Simulation summary

Task: estimate the r²SCAN+D3(BJ)-ATM result for Ba2CaF6 [Immm].
Answer: static ε_r 8.5

Q: What does r2SCAN give for LaO2 [I4/mmm] (lattice parameters set to LaN2 values)?
A: The mean nearest-neighbor separation is 2.022 Å and the mean first-shell distance ⟨R⟩ for the O site is 1.965 Å.

Task: estimate the r2SCAN result for AlGe4La4Pt3 [C2].
Answer: ρ 8.667 g/cm3, mean nearest-neighbor separation 2.736 Å, a 6.101 Å, cell length b 15.01 Å, unit-cell parameter c 6.104 Å and lattice parameter β (conventional cell) 90.82 deg

Task: estimate the HSE06 result for AgCl3Li2 [Immm] (remark: doubtful: two programs disagree under PBEsol).
Answer: unit-cell parameter c 12.36 Å

Q: What does HSE06+D3(BJ) give for VSnS2Se2 [P-3m1]?
A: The polycrystalline shear modulus in the Voigt-Reuss-Hill approximation is 20.99 GPa, the E_Hill is 55.18 GPa, the C11 is 119.2 GPa, the C12 is 68.79 GPa, the C13 is 24.69 GPa and the C33 is 46.27 GPa.

Q: What does r2SCAN give for GeNiSc [P-62m]?
A: The average DOS within approximately ±0.2 eV of the Fermi level is 0.560 states/eV per atom.

Q: What does MACE-MPA-0 (machine-learned potential) give for YTa2Ge2 [I4/mmm]?
A: The mean atomic volume is 19.7 A^3/atom.

Task: estimate the r²SCAN+D4 result for AsCuZn [P6_3mc] (+0.8% equibiaxial strain in (11-20)).
Answer: average DOS within approximately ±0.2 eV of the Fermi level 0.054 states/eV per atom